Calculated properties

Formula & System & Theory & Remark & Final-state (screening) contribution to the Zn 2p3/2 binding energy shift from the substrate line [eV] \\
\hline
hydroxylated wurtzite ZnO(0001) (5.6 bridging OH/nm²) & surface Zn atom (bonded to 3 O, and to C of the adsorbate; 1.1 Å below the adsorbate-free surface's top heavy atom) beside intact adsorbed CO, coverage 0.92 per nm² & r²SCAN ΔSCF on r²SCAN+rVV10 geometries & the slab has an unscreened polarization field; a bond of the surface opens & -0.41 \\